Task: estimate the r²SCAN+rVV10 result for polar orthorhombic (Pca21) HfO₂ with C on 3.12% of the cation sites (no applied stress, one SQS realization with cell contents Hf₃₁CO₆₄).
Answer: volume per cation 33.14 Å^3 and average anion off-centering along the polar direction, relative to the fluorite sites 0.274 Å

Q: What does r²SCAN+rVV10 give for ferroelectric orthorhombic (Pca2_1) Hf₀.₅Zr₀.₅O₂ with 3.12% uncompensated oxygen vacancies (per O site) (film orientation (111), 0% biaxial strain, Hf₁₆Zr₁₆O₆₂ simulation cell, one quasi-random structure)?
A: The volume per cation is 33.37 Å^3, the average anion off-centering along the polar direction, relative to the fluorite sites is 0.306 Å and the half the trace of the in-plane stress tensor (tensile positive) is 0.1 GPa.